| Formula | Symmetry | Case | Method | Remark | Result |
|---|---|---|---|---|---|
| Mg2PbGeBi4 | I-4 | - | BLYP | - | density of states within about 0.2 eV of the Fermi level 0.152 states/eV per atom |
| NbAuAl | P63/mmc | - | LDA | - | density of states within about 0.2 eV of the Fermi level 0.697 states/eV per atom |
| InSb | No. 129 | using the InBi cell parameters | r²SCAN+rVV10 | doubtful | density of states within about 0.2 eV of the Fermi level 0.300 states/eV per atom; mean Fermi velocity 4.657 10⁵ m/s |
| NiGe | No. 59 | - | r2SCAN | - | density of states within about 0.2 eV of the Fermi level 0.301 states/eV per atom; mean Fermi velocity 5.014 10⁵ m/s; Drude plasma energy (mean over directions) 4.579 eV; resistivity times mean free path, ρλ (mean over directions) 14.65 10⁻¹⁶ Ω m² |